Calculated properties

Task: estimate the r2SCAN meta-GGA result for NbPd6V2 (C2/m).
Answer: enthalpy of formation -0.29 eV per atom

Q: What does r2SCAN meta-GGA give for Hf3V3N (Fd-3m)?
A: The enthalpy of formation is -0.60 eV per atom.

Q: What does r2SCAN meta-GGA give for MgO6RhY2 (P2_1/c)?
A: The enthalpy of formation is -2.82 eV per atom.

Task: estimate the r2SCAN meta-GGA result for F6PdRb2 (P6_3mc).
Answer: enthalpy of formation -2.34 eV per atom